Calculated properties

When V5ReRu4 (P4/mmm) is calculated with r²SCAN, the volume is 13.4 Å^3/atom.